At the ωB97X-D3(BJ) level, the homogeneous gas reaction in which Al(CH3)2Cl and AlH3 swap ligands to yield AlH(CH3)Cl and AlH2(CH3) shows a 298 K reaction entropy at 1 bar of 21.5 J/(mol K) and a reaction zero-point energy change ΔE_ZPE of 1.5 kJ mol⁻¹.

At the ωB97X-D3(BJ) level, the formation of MoO2(SiCl2I)I from MoO2I2 and SiCl2 via gas-phase insertion (remark: a species has a lower, rearranged form) shows a 298 K reaction entropy at 1 bar of -161.6 J/(mol K) and a reaction zero-point energy change ΔE_ZPE of 4.8 kJ mol⁻¹.